Within r2SCAN on r2SCAN+rVV10 geometries, an I atom (bonded to Si, and to Si of the surface) of intact adsorbed SiH2I2 on bare Si(100), with buckled dimers (p(2×2)) (coverage 0.85 per nm²) (remark: at best metastable, as a reacted form is lower) is found to have an atoms-in-molecules (AIM) charge on I in the ground state of -0.45 e, an atoms-in-molecules (AIM) charge on I with the core vacancy present and its charge counted of 0.07 e and a screening electrons gained by the adsorbate with the core hole (Bader count, which overstates charge transfer) of 0.31.
Within one-shot HSE06 on r2SCAN+rVV10 orbitals and geometries, a substrate-free HfO2 film with a thickness of 6 cation layers, cut parallel to the (100) plane of the polar Pca21 crystal (polar axis c, with 1 NH3 taken up on each face per 25 Å² cell) (remark: not checked against measurements) is found to have a specific surface energy (mean of both faces, relative to the crystal and free NH3 at 0 K) of 0.89 J m⁻², an energy with respect to the bulk monoclinic (P21/c) phase and isolated NH3 at 0 K of 304.5 meV per cation, a polymorph energy of the bulk from which the slab was cut, measured from the monoclinic (P21/c) bulk of 71.9 meV per cation and an adsorption energy per NH3 relative to the bare film (negative if favorable) of -1.019 eV.
the reaction Mo((CH3)3CN)2(N(CH3)2)2* → Mo(CH3C(CH2)(CH3)N)((CH3)3CN)(N(CH3)2)2* + H* on Mo(110) precovered with 3.4 N(CH3)2 per nm² (1.75 nm² cell) was studied in RPBE//rev-vdW-DF2 (remark: the layer rearranges into a higher form than its reference, and a lower one may exist; the reactant is unbound in this method, so this means little), where its ETS − EIS, with the adsorbed reactant as initial state equals 5.37 eV.
Within PBEsol on rescaled r2SCAN geometries, a free-standing 3.14 nm thick (100) film of IrAl (Pm-3m) (21 atomic layers, both faces Al-terminated, 300 K, current along [010]) (remark: not checked against measurements) is found to have a width-normalised ballistic conductance for a chemical potential shift of -0.2 eV of 13.4 G₀/nm, a width-normalised ballistic conductance for a chemical potential shift of -0.1 eV of 14.6 G₀/nm, a width-normalised ballistic conductance for a chemical potential shift of +0.1 eV of 18.8 G₀/nm and a width-normalised ballistic conductance for a chemical potential shift of +0.2 eV of 22.5 G₀/nm.
Within HSE06 ΔSCF, a Si atom (bonded to 4 O at 1.53 to 1.69 Å; 1.5 Å from the defect's centre; 3.0 Å into the amorphous SiO2 from the interface) at an O dangling bond (backed by one Si) (charge -1; 3.6 Å into the amorphous SiO2 from the interface) in a stack of atomistic model 2 of SiO2 on the (110) surface of silicon (remark: atoms' shifts narrowly missed their lab check; one small model of the interface; the frozen core made Si's shifts 12% too large in test molecules) is found to have an EB(Si 2p, with defect) − EB(Si 2p, same atom without defect) of -2.48 eV.
Within r2SCAN+rVV10 on rescaled r2SCAN geometries, C trapped at a vacancy of Co in CoSi (P213) (C next to 2 Co and 4 Si) (remark: not checked against measurements) is found to have an interstitial C–vacancy binding energy without zero-point correction (positive = attractive) of 0.77 eV and an Eb(C–vacancy) for interstitial C (positive = bound, incl. r²SCAN ZPE) of 0.81 eV.
Within ωB97M-V//ωB97X-D3(BJ), the NbOCl2 + Cl⁺ dissociation channel of isolated NbOCl3⁺ (remark: not checked against measurements) is found to have a dissociation energy at 0 K of 5.74 eV.
the gas-phase dissociative ionization e⁻ + GaH3(thf) → GaH3⁺ (as loosely held pieces) + THF + 2 e⁻ (thf: tetrahydrofuran) was studied in B2GP-PLYP-D3(BJ)//ωB97X-D3(BJ) (remark: not checked against measurements), where its thermochemical threshold at 0 K equals 10.89 eV.
gaseous RuS2 (name: ruthenium disulfide) was studied in PBE0-D3(BJ)//ωB97X-D3(BJ) (remark: a ground state's spin is unsure), where its quintet-state electronic energy with respect to the triplet state equals -0.01 eV.
Within r2SCAN+rVV10, the etch step (*O)SiF3 + HF(g) + H2O(g) → *OH + H2O(g) + SiF4(g) (HF breaking the last Si-O back bond, with H2O as the proton's relay; once the site has reacted with 1 HF) on α-quartz SiO2(0001) with 9.7 F per nm² (1.44 nm² cell) (remark: this method missed its lab check on barriers; a higher saddle may lie on the way; the saddle covers only a later part of the step; the saddle covers only part of the step) is found to have a reverse activation energy relative to the adsorbed products of 1.33 eV.
CH3NCH2 adsorbed on Si-terminated ZrSi2(021) (axes c < a < b) was studied in detailed balance with unit sticking on RPBE//rev-vdW-DF2 (remark: the same calculation in rev-vdW-DF2 missed its lab check on binding energies), where its log10(kd/s⁻¹) for desorption at 200 °C equals 10.3, its log10(kd/s⁻¹) for desorption at 300 °C equals 11.7 and its log10(kd/s⁻¹) for desorption at 400 °C equals 12.6.
The reaction Si-C + H2O → Si-OH + H-C of one molecule with one Si-C bond in amorphous silicon oxycarbide with 9% C and no H (modelled as Si42C10O64) (at one 1.87 Å bond picked as typical, with the attacked Si bonded to 2 O and 2 C, and the leaving C to 4 Si at angles of 101°, 105° and 127° to the bond, in the product) was studied in r2SCAN+rVV10 (remark: the glass is a bond-switching model), where its net Bader charge of the silicon atom under attack equals 3.10 e, its leaving C Bader charge equals -2.11 e, its Bader charge of the oxygen from the molecule equals -1.50 e and its Bader charge on the transferred H atom equals 0.01 e.
the gas-phase dissociation InMe2(OSiH3) → InMe2 + SiH3O was studied in CCSD(T)//ωB97X-D3(BJ) (remark: not checked against measurements), where its dissociation energy at 0 K equals 4.42 eV.
Within HSE06 ΔSCF on r2SCAN+rVV10 geometries, an N atom (bonded to 2 C and Zr, and to Ga of the surface) of intact adsorbed Zr(NMe2)4 on InGaZnO4 (amorphous, 6.9 surface OH per nm²) (coverage 0.86 per nm²) (remark: its lab check passed, but had no case like this; one small patch, and a learned potential made the glass; the surface is metastable, as it has a lower form; at best metastable, as a reacted form is lower) is found to have a N 1s binding energy (referenced to the vacuum level of the adsorbate-free surface, calibrated to one measured line) of 403.49 eV.
Within RPBE + Boltzmann transport with electron-phonon scattering, α-molybdenum disilicide (I4/mmm, tetragonal) (remark: the same calculation in r2SCAN missed its lab check) is found to have a ρph along the a axis at 295 K of 20.1 μΩ-cm, an electron-phonon resistivity at 295 K along [001] of 13.4 μΩ-cm, a phonon-limited electrical resistivity at 295 K from the direction-averaged conductivity of 17.2 μΩ-cm and a λ_mfp at 295 K, from ρλ/ρe-ph of 31.7 nm.
Within CCSD(T)//ωB97X-D3(BJ), the gas-phase dissociative electron attachment e⁻ + InMe(OH)2 → InMe(OH) + OH⁻ (remark: not checked against measurements) is found to have a thermochemical threshold at 0 K of 2.03 eV.
antipolar orthorhombic (Pbca) Hf0.5Zr0.5O2 with Ce on 6.25% of the cation sites (clamped to the polar phase's (001) plane at -1% biaxial strain, in its own lowest orientation, one quasi-random Hf15Zr15Ce2O64 cell) was studied in DFT (LDA) (remark: not checked against measurements), where its calculated band gap Eg (counting any defect levels) equals 2.34 eV.
Within DFT (r2SCAN), the Σ9 (221)[1-10] symmetric tilt grain boundary in fcc Al (remark: not checked against measurements) is found to have an ideal work of separation of 1.55 J m⁻².
The mean line of the regular Zr atoms inside the orthorhombic Hf0.5Zr0.5O2 in a stack of interface model of orthorhombic Hf0.5Zr0.5O2(100) on a-Al2O3 was studied in PBEsol ΔSCF on HSE06 geometries (remark: one small model of the interface; the alloy is an ordered stand-in), where its difference of the Zr 3d binding energy from that of gaseous ZrF4 (the solid's counted from the valence band maximum of orthorhombic Hf0.5Zr0.5O2, and the gas's from the vacuum level) equals -10.84 eV.
Within transition-state theory on ωB97M(2)//ωB97M-V, the gas-phase reaction RhCp(chd) + NH3 → Rh(NH2)(chd) + CpH (chd: 1,3-cyclohexadiene) (remark: not checked against measurements; the saddle lies below the separated products; the barrier from the reactants' complex may be much higher) is found to have a log10 of the pseudo-first-order rate constant in s⁻¹ at 100 Pa of co-reactant and 200 °C of -17.5, a log10 of the pseudo-first-order rate constant in s⁻¹ at 100 Pa of co-reactant and 300 °C of -14.0 and a log10 of the pseudo-first-order rate constant in s⁻¹ at 100 Pa of co-reactant and 400 °C of -11.6.
the gas-phase insertion pathway from ScCl3 + SiCl2 to Sc(SiCl3)Cl2 was studied in PW6B95-D3(BJ)//ωB97X-D3(BJ) (remark: the same calculation in ωB97M-V missed its lab check on transition metals' reaction enthalpies), where its ΔH of reaction at 298 K equals -87.3 kJ mol⁻¹.
Within ωB97X-D3(BJ), an intermediate minimum on the potential energy surface for the gas-phase ligand exchange MoF5 + Al(CH3)3 → Mo(CH3)F4 + Al(CH3)2F (doublet, with both the old and the new bonds, off the path) is found to have an interatomic distance R(Mo-F) for the bond cleaved during the reaction of 2.20 Å, a Mayer bond order for the molybdenum–fluorine bond that undergoes cleavage in the reaction of 0.28, an interatomic distance R(Al-C) for the bond cleaved during the reaction of 2.45 Å, a Mayer bond order for the aluminum–carbon bond that undergoes cleavage in the reaction of 0.20, a Mo-C bond distance (bond that forms during the reaction) of 2.15 Å and a Mayer bond order of the Mo–C bond formed in the reaction of 1.05.
the reaction of adsorbed cyclo[C(CHCH2)CCHCHCH] with adsorbed O to adsorbed cyclo[C(CHCH2)CCCHCH] and OH on Ru(10-15) was studied in optB88-vdW//rev-vdW-DF2 (remark: the same calculation in rev-vdW-DF2 missed its lab check; the barrier may be too low, as DFT didn't follow the whole path), where its barrier height from the separately adsorbed reactants equals 1.74 eV.
Within DFT (r2SCAN), the Rh(Zr) defect in m-zirconia (net spin 3 μB at charge +2 and 2 μB at charge +1) (remark: the same atoms are lower as another defect; such energies were too low in their lab check) is found to have a vertical transition energy for radiative electron capture, initial charge state +2 of 3.42 eV.
Within detailed balance with unit sticking on optB88-vdW//rev-vdW-DF2, Hacac adsorbed on Al-terminated RuAl(100) (Hacac: acetylacetone (enol)) (remark: the same calculation in rev-vdW-DF2 missed its lab check on binding energies; some starts fell apart, so it may be short-lived) is found to have a log10(kd/s⁻¹) for desorption at 200 °C of -9.5, a log10(kd/s⁻¹) for desorption at 300 °C of -4.4 and a log10(kd/s⁻¹) for desorption at 400 °C of -0.9.
the gas-phase dissociative electron attachment e⁻ + AlCpCl2 → AlCl2⁻ + Cp was studied in B2GP-PLYP-D3(BJ)//ωB97X-D3(BJ) (remark: not checked against measurements), where its thermochemical threshold at 0 K equals 1.16 eV.
the reaction HCl* → Cl* + H* on Al-terminated θ-CuAl2(001) precovered with 5.5 Cl per nm² (1.46 nm² cell) was studied in harmonic transition-state theory on optB88-vdW//rev-vdW-DF2 (remark: the same calculation in rev-vdW-DF2 missed its lab check on clean surfaces' barriers; any barrier to entering the layer is left out), where its log10 of the unblocked reaction probability per gas-surface encounter at 300 °C (no blocking by the layer) equals -2.1.
An O atom (bonded to 2 Ga and 1 Zn at 1.84 to 2.01 Å) in amorphous phase of In-Ga-Zn-O with 2:1:1 cation stoichiometry (defect-free, quenched sample 6) was studied in HSE06 on r2SCAN geometries (remark: such values missed their lab check; a learned potential made the glass), where its ¹⁷O quadrupole coupling constant (C_Q) equals 4.82 MHz.
WOCl4 adsorbed on a-Al2O3 with an OH site density of 7.2 sites/nm² (1.11 nm² cell) was studied in transition-state theory on HSE06-D3(BJ)//r2SCAN+rVV10 (remark: not checked against measurements; includes a surface proton's move; one patch of a glass that a learned potential made; the slab has a lower form), where its Arrhenius parameter Ea of molecular desorption at 250 °C equals 1.81 eV, its log10[k_des,mol (s⁻¹)] at 150 °C equals -3.5, its log10[k_des,mol (s⁻¹)] at 250 °C equals 0.6, its log10[k_des,mol (s⁻¹)] at 350 °C equals 3.4 and its log10[k_des,mol (s⁻¹)] at 450 °C equals 5.4.
Within DLPNO-CCSD(T)/CBS//B3LYP-D4 plus ωB97M-V/SMD solvation with no outer waters, the binding of H3PO4 to [Ge(OH)4] in water to give [Ge(H2PO4)(OH)3(H2O)] (ligand, in any protonation state: phosphate) (remark: not checked against measurements, and ωB97M-V/SMD's mean absolute error on binding constants is 8.1 log units) is found to have a common logarithm of the reaction equilibrium constant at 25 °C of -3.2.
a (001) superlattice of rutile TiO2 and GeO2 (7 and 1 cation planes in turn, stress-free, space group C2/m, the ideal rutile cell's axes a ≤ b, single domain at 0 K and fixed strain) was studied in DFT (PBEsol) (remark: the same calculation in r2SCAN+rVV10 missed its lab check; undoped rutile TiO2 comes out much too soft), where its lowest principal static dielectric constant equals 115, its second-largest principal static dielectric constant equals 220 and its maximum principal static relative permittivity equals 238.
Within RPBE on rescaled rev-vdW-DF2 geometries, Si-terminated TaSi2(10-12) with one Ta atom 1.2 Å below the surface replaced by In (In relaxes off the site) (remark: the same calculation in rev-vdW-DF2 missed its lab check on pure metals) is found to have a substitutional impurity formation energy (μ_In set by gaseous InH3 minus 3/2 H2, μ_Ta by bulk solid Ta) of -0.25 eV and an energy of segregation from the corresponding site 4.2 Å deep to this site (negative if favorable) of -3.00 eV.